Computed values

silanol-terminated SiO$_{2}$ (α-cristobalite, (101) face) with 4.9 single ≡Si–OH sites per nm², O atom (in C13H17HfO; bonded to C and Hf; accepting 2 H bonds from O) of the adsorbed product of the step O-H* + Hf(MeCp)2Me(OMe) → O-Hf(MeCp)2(OMe)* + CH4, coverage 0.61 per nm² | r²SCAN ΔSCF on r²SCAN+rVV10 geometries (remark: its lab check passed, but had no case like this; the product may have lower forms) | O 1s binding energy (referenced to the vacuum level of the adsorbate-free surface, calibrated to one measured line) 537.10 eV | oxygen 1s core-electron binding energy shift (ΔCEBE) from the same level in the substrate -0.87 eV | O 1s XPS shift due to initial-state effects, measured from the substrate's own peak -0.15 eV | O 1s XPS shift due to final-state effects, measured from the substrate's own peak -0.72 eV